DFT (PBEsol) run on (110)-oriented C2 W1 Y1 surface (#62), 5.8 Å film finished: surface energy = 2.56 J/m2
hybrid DFT (HSE06) run on Sc3TiIr4 (P4/mmm), (110) surface, 6.6 Å film (remark: doubtful: it includes the strain energy of another functional's geometry) finished: surface energy = 2.15 J/m2